SevenNet-l3i5 (machine-learned potential) predicts that CaIr2SiGe (I4mm) has an E_form of -0.81 eV/atom.